{"compound": "Co2Si2Y", "space_group": "No. 139", "system": "orientation-averaged, single crystal, diffuse surface scattering (p = 0)", "method": "PBEsol + a Boltzmann size-effect model", "remark": "not checked against measurements; its bulk resistivity comes from a calculation that missed its lab check", "square-wire resistivity at 295 K and 5 nm linewidth [μΩ-cm]": 43.8, "square-wire resistivity at 295 K and 10 nm linewidth [μΩ-cm]": 29.2, "square-wire resistivity at 295 K and 20 nm linewidth [μΩ-cm]": 21.7, "square-wire resistivity at 295 K and 50 nm linewidth [μΩ-cm]": 17.3}
{"compound": "substrate-free HfO2 film with a thickness of 8 cation layers, cut parallel to the (011) plane of the polar Pca21 crystal", "system": "bare slab, polar direction along c, face labels follow the polarization of the bulk-truncated structure", "method": "PBEsol on r2SCAN+rVV10 geometries", "remark": "not checked against measurements", "bulk energy of the parent phase with respect to monoclinic P21/c bulk [meV per cation]": 60.0}
{"compound": "gaseous WI3⁻", "system": "quintet, anion of: tungsten triiodide", "method": "ωB97X-D3(BJ)", "W–I distance (center to ligand) [Å]": 2.663, "narrowest I–W–I angle [°]": 96, "widest angle at tungsten between two W–I bonds [°]": 133}
{"compound": "near-interface trivalent silicon (two Si back bonds, one O back bond), HfO2 on Si(001)", "system": "0.4 Å into the Si from interface 1, the upper (001) face of Si against HfO2, total charge 0, reaction: Si• + H2O → Si-OH + H", "method": "RPBE + transition-state theory with a kT/h prefactor", "remark": "one path at one site in one model; the released atom ends up bonded, not free; not checked against measurements", "common logarithm of the forward rate coefficient in s⁻¹, with zero-point correction, at 125 °C": 0.7, "common logarithm of the forward rate coefficient in s⁻¹, with zero-point correction, at 400 °C": 5.9, "log10 of the backward rate constant in s⁻¹, including ZPE correction, at 125 °C": -5.2, "log10 of the backward rate constant in s⁻¹, including ZPE correction, at 400 °C": 2.5}
{"compound": "amorphous In-Zn oxide (In:Zn = 2:1)", "system": "O atom (of a hydroxyl; neighbours Zn at 1.96 Å (which has 4 O), In at 2.30 Å (5 O), In at 2.49 Å (7 O); H at 0.984 Å; 0.98 Å from the defect) at interstitial H (charge -1; as a hydroxyl; nearest metals In at 2.3 Å, Zn at 2.3 Å, In at 2.4 Å, In at 2.5 Å and In at 2.9 Å)", "method": "HSE06 on r2SCAN geometries", "remark": "such values missed their lab check; a learned potential made the glass; it may ionize in a larger cell; metals trap two of the electrons, and in HSE06 such forms are almost never as stable as charge +1; includes a lasting rearrangement of the glass; the sign means little, as η is near 1", "¹⁷O QCC (C_Q) [MHz]": 4.54, "η (EFG)": 0.99}
{"compound": "wurtzite Ga0.75Sc0.25N doped with 2.08% Y on the cation sites", "system": "zero external stress, random alloy modelled by one Ga35Sc12YN48 SQS", "method": "r2SCAN", "remark": "the same calculation in HSE06 missed its lab check", "calculated band gap Eg (counting any defect levels) [eV]": 2.81}
{"compound": "*CH3C(O)O → *CH2C(O)O + *H over Ru(10-11)", "method": "rev-vdW-DF2", "remark": "this method missed its lab check", "intrinsic activation energy of the surface step, from the adsorbed reactant [eV]": 0.69}
{"compound": "a-InGaZnO4 at a low density of 5.24 g/cm³", "system": "Zn atom (bonded to 4 O; 3.72 Å from the defect) at an O vacancy (charge 0; the missing O was bonded to 1 Ga and 2 Zn; nearest metals Ga at 1.6 Å, Zn at 1.7 Å, Zn at 2.1 Å, Zn at 2.9 Å and Ga at 3.0 Å)", "method": "LAK on r2SCAN geometries", "remark": "such values missed their lab check; a learned potential made the glass; includes a lasting rearrangement of the glass", "⁶⁷Zn NMR quadrupolar coupling parameter C_Q [MHz]": 24.5}
{"compound": "surface decomposition of Al(CH3)F* to Al(CH3)* + F* on the Al termination of RuAl(100)", "method": "rev-vdW-DF2", "dTS(Al-F), breaking bond [Å]": 3.61, "rigid-slab imaginary frequency at the first-order saddle point, given as a positive number [cm^-1]": 49, "net atomic Bader charges summed over the adsorbate in the transition state [e]": -1.32, "zero-point vibrational energy correction to the forward reaction barrier [eV]": -0.04}
{"compound": "amorphous SiO2 surface with 4.1 OH groups per nm²", "system": "band of the O-H stretch of hydrogen-bonded OH bonded to Si (the 3rd highest in wavenumber of 3 such; one mode per cell) at the reacting site before the step O-H* + O-Hf(C5H5)(NMe2)2* → (O)2Hf(C5H5)(NMe2)* + HNMe2 (earlier: HfCp(NMe2)3 binds at O-H and loses NMe2 as HNMe2), in-plane cell area of 1.5 nm²", "method": "r2SCAN+rVV10", "remark": "such values missed their lab check in r2SCAN+rVV10; one small patch, and a learned potential made the glass", "harmonic frequency [cm^-1]": 3025, "vibrational wavenumber in the harmonic approximation with hydrogen exchanged for deuterium [cm^-1]": 2213}
{"compound": "rock salt Al0.67Sc0.33N with Y on 2.08% of the cation sites", "system": "stress-free, one quasi-random Al31Sc16YN48 cell", "method": "r2SCAN", "remark": "not checked against measurements", "lattice constant a [Å]": 4.242}
{"compound": "tetragonal O3PbTi", "system": "W substitutional on Ti (WTi)", "method": "r2SCAN with HSE06 band edges", "remark": "a further charge may be stable", "highest stable charge q [e]": 2, "lowest stable charge state [e]": 1}
{"compound": "single Ru adatom at a B step (with a triangular microfacet) of fcc Co(111)", "method": "transition-state theory on r2SCAN+rVV10 with RPBE's prefactor", "remark": "this method missed its lab check on barriers", "per-path rate constant for hopping along the foot of the step at 25 °C [s⁻¹]": 210000, "per-path rate constant for hopping along the foot of the step at 100 °C [s⁻¹]": 5.2e+06, "per-path rate constant for hopping along the foot of the step at 250 °C [s⁻¹]": 2e+08, "per-path rate constant for hopping along the foot of the step at 400 °C [s⁻¹]": 1.6e+09}
{"compound": "one Rh atom on free-standing monolayer 1H-MoS2 with two neighbouring empty S columns", "method": "rev-vdW-DF2 on r2SCAN+rVV10 geometries", "remark": "not checked against measurements; leaving the opening costs more", "through-sheet diffusion barrier from where the atom lands [eV]": 1.48}
{"compound": "H-terminated Si(001)-(2×1) except at the reaction site", "system": "reaction C2H5* → H* + C2H4(g) (β-hydride elimination; the group's β H atom goes to the Si atom that bore the alkyl) at the two atoms of one dimer (Si-C2H5 and Si-H), A = 2.36 nm² per surface cell", "method": "r2SCAN+rVV10", "remark": "not checked against measurements", "reaction energy with products at infinite separation [eV]": 1.66, "energy of reaction to the adsorbed products (desorption not included) [eV]": 1.53, "E_des of the gaseous product [eV]": 0.13}
{"compound": "hexagonal La2O3", "system": "H–H complex (H_i–H_i), charge +2, at a 4-fold site of O, C1 but nearly Cs symmetry, local vibrational mode: the 4th highest of 6, a bend or wag of H across its bond to O", "method": "r2SCAN", "harmonic vibrational frequency [cm^-1]": 1172, "harmonic wavenumber with deuterium substituted for both of the defect's hydrogen atoms [cm^-1]": 834}
{"compound": "AuBe", "space_group": "P213", "system": "r2SCAN structure", "method": "PBEsol", "ρ₀ × λ, isotropic constant electron mean free path [×10⁻¹⁶ Ω m²]": 13.8}
{"compound": "interstitial O in amorphous In-Ga-Zn oxide (In:Ga:Zn = 1:3:2)", "system": "at a site where it rests at charge 0 as a peroxide ion, with O bonded to Ga at 1.89 Å, In at 2.13 Å, and O bonded to Ga at 1.93 Å, In at 2.55 Å", "method": "r2SCAN", "remark": "a learned potential made the glass; not checked against measurements, and a related check on crystals missed; a single hole may be bound too weakly; one site in one model", "transition level ε(0/-) measured down from the CBM [eV]": 0.78, "transition level ε(-/2-) measured down from the CBM [eV]": 1.35, "transition level ε(0/-) measured from the VBM [eV]": 0.81, "transition level ε(-/2-) measured from the VBM [eV]": 0.24}
{"compound": "e + MnH(CO)3 → H + Mn(CO)3+ + 2e (dissociative ionization, gas phase)", "method": "r2SCAN-D4//ωB97X-D3(BJ)", "remark": "not checked against measurements; a ground state's spin is unsure", "thermochemical threshold Eth(0 K) [eV]": 9.76}
{"compound": "gaseous OCH3⁻", "system": "anion of: methoxy radical", "method": "ωB97M-V//ωB97X-D3(BJ)", "multiplicity of the electronic ground state": 1}
{"compound": "planar-constrained hexagonal h-GaN with 33.3% of the cations replaced by Zn and 16.7% by Ta", "system": "zero external stress, random alloy modelled by one Ga24Zn16Ta8N48 SQS", "method": "r2SCAN+rVV10", "remark": "not checked against measurements", "ΔE relative to wurtzite [meV per formula unit]": 209.5}
{"compound": "amorphous In-Ga-Zn oxide (In:Ga:Zn = 3:1:2)", "system": "O atom (bonded to 2 In, 1 Ga and 1 Zn; 3.83 Å from the defect) at an O vacancy holding one H (charge +1; as H on metal; the missing O was bonded to 1 In and 3 Zn; nearest metals Zn at 2.0 Å, In at 2.1 Å, Zn at 2.4 Å, Zn at 2.5 Å and Zn at 3.4 Å)", "method": "HSE06 on r2SCAN geometries", "remark": "such values missed their lab check; a learned potential made the glass", "¹⁷O QCC (C_Q) [MHz]": 3.20}
{"compound": "monoclinic ZrO2", "space_group": "P21/c", "system": "C on O's site next to a vacancy of O, in the lowest form on its migration path", "method": "HSE06", "remark": "not checked against measurements", "relaxation volume ΔV_rel of the 0 charge state [Å^3]": 4.1}
{"compound": "polar orthorhombic (Pca2_1) HfO2, Al on 6.25% of cation sites, Ce on 3.12% of cation sites, compensating O vacancies on 1.56% of O sites", "system": "zero stress, single Hf29Al2CeO63 SQS, lowest-energy unconstrained switching path found, 32 f.u. reversed", "method": "r2SCAN", "remark": "not checked against measurements", "ferroelectric switching barrier [meV per formula unit]": 36.4}
{"compound": "HfN (110) surface", "space_group": "No. 225", "system": "16.0 Å thick slab, relaxed (1×1) surface cell, cleaved between planes 1.60 Å apart, both surfaces terminated by Hf and N, Hf atom 1.48 Å below the topmost atom", "method": "r2SCAN", "remark": "r2SCAN probably overstates the clean faces' magnetism", "outward displacement from the ideal bulk position [Å]": 0.09, "in-plane shift Δr∥ from the bulk lattice site [Å]": 0.00, "QTAIM atomic charge [e]": 2.10, "closest Hf-N contact [Å]": 2.116, "atomic moment μat [μB]": 0.01}
{"compound": "gaseous ZrF3Cl", "system": "name: chlorotrifluorozirconium", "method": "ωB97M-V//ωB97X-D3(BJ)", "ΔE for cation relaxation from the neutral equilibrium structure [eV]": -0.68}
{"compound": "gas-phase reaction GaH2(OiPr) → GaH3 + Me2CO", "method": "transition-state theory on ωB97M-V//PBE0-D3(BJ)", "remark": "not checked against measurements; the saddle lies below the separated products", "log10 k∞ (s⁻¹) at 200 °C": 0.5, "log10 k∞ (s⁻¹) at 300 °C": 2.7, "log10 k∞ (s⁻¹) at 400 °C": 4.2}
{"compound": "Zn substituting for one Rh atom at a depth of 2.2 Å in Rh(111)", "method": "r2SCAN+rVV10 on rescaled rev-vdW-DF2 geometries", "remark": "the same calculation in rev-vdW-DF2 missed its lab check on pure metals; the slab may have a lower magnetic state", "E_sub (Zn replacing Rh, solid Zn and Rh as references) [eV]": -0.70, "segregation energy relative to the equivalent site 4.3 Å below the surface (negative if this site is favored) [eV]": -0.37}
{"compound": "bare (111) face of platinum", "system": "reaction HfCl4 → HfCl3* + Cl* at a full inhibitor layer of (dimethylamino)trimethylsilane (bound by SiMe3(NMe2) → SiC5H14N* + ½ H2; 1.8 per nm²), less one molecule per cell,, 1.67 nm² supercell, gas pressure 10 Pa", "method": "transition-state theory on r2SCAN+rVV10", "remark": "not checked against measurements; an unconfirmed saddle; the product can fall back, so it assumes a further step that takes 1 s; with estimated vibrations", "log10(r_net / s⁻¹) per site at 150 °C, competing reactions neglected": -3.1, "log10(r_net / s⁻¹) per site at 250 °C, competing reactions neglected": -2.3, "log10(r_net / s⁻¹) per site at 350 °C, competing reactions neglected": -1.8}
{"compound": "N vacancy in a stack of amorphous Al2O3 sandwiched between TaN(001) electrodes, with an excess of 4.8 O per nm²", "system": "in the electrode, 4.4 Å from interface 1, coordinated by 6 Ta, 8.0×10¹³ cm⁻²", "method": "LAK", "remark": "one site in one model; not checked against measurements", "E_f at the electrode's EF (N2 molecule reference) [eV]": -0.44}
{"compound": "HfO2:(Y,Nb) in the polar Pca2₁ phase, on 6.25% and 6.25% of cation sites respectively", "system": "(001) film with εxx = εyy = 0% in the film plane, one quasirandom Hf28Y2Nb2O64 supercell, monodomain, index 1 for the long axis, index 3 for the polarization direction relative to fluorite", "method": "PBEsol", "remark": "not checked against measurements", "piezoelectric modulus e33 [C m⁻²]": -1.38, "piezoelectric modulus e31 [C m⁻²]": -1.67, "piezoelectric modulus e32 [C m⁻²]": -1.46, "piezoelectric modulus e15 [C m⁻²]": -0.24, "piezoelectric modulus e24 [C m⁻²]": 0.73}
{"compound": "alpha-Al2O3", "space_group": "R-3c", "system": "interstitial Si", "method": "DD-RSH-CAM", "remark": "a lower state may be missing; a charge may not be stable; this method missed its lab check on levels", "0–0 transition energy for hole capture starting from charge state +3 [eV]": 5.54, "lattice reorganization energy λ (h⁺ capture, initial q = +3) [eV]": 2.62, "peak emission energy Eem for hole capture at charge +3 (if radiative) [eV]": 2.91, "emission linewidth at 300 K for hole capture by the +3 charge state [eV]": 1.07}